Simulation summary

[DFT (r2SCAN)] Ba2La2Al8H [Pmm2], no spin: calculated density = 3.75 g/cm3, cohesive energy of the solid = 3.71 eV per atom, electronic DOS g(EF) = 0.332 per eV per atom
[DFT (PBE)] Ga4Th3 [Immm, No. 71]: calculated density = 9.43 g/cm3, energy above the lowest-energy combination of other phases = 2 meV atom⁻¹, cohesive energy of the solid = 4.76 eV per atom, electronic DOS g(EF) = 0.71 per eV per atom
[DFT (r2SCAN)] PdPtGe [Pnma]: net magnetization = 0.00 Bohr magnetons per atom
[HSE06 defect energies in mass action] 3C polytype of SiC containing 10^19 Al dopant atoms/cm³ after 1800 °C growth in a 10^−1 bar hydrogen ambient with anion share 0.5 followed by annealing at 1200 °C (remark: hydrogen from H2 or its compound with the anion, whichever gives it the lower chemical potential; in holes, at the solubility limit): log₁₀ of the upper limit on doping in cm⁻³ = 19.73
[BEEF-vdW against the same mixture] tetragonal CsN3, compare: mixture: BEEF-vdW energy relative to the mixture of competing phases = 18 meV atom⁻¹
[DFT (r2SCAN)] Tc2LaB2 [Fddd, No. 70]: net magnetization = 0.25 Bohr magnetons per atom
[DFT (r2SCAN)] In2PtLi(331) slab [Fm-3m, No. 225]: γ_surf = 0.82 J m-2
[DFT (PBE)] Be3Fe [Pm-3m, No. 221]: heat of formation = -0.20 eV per atom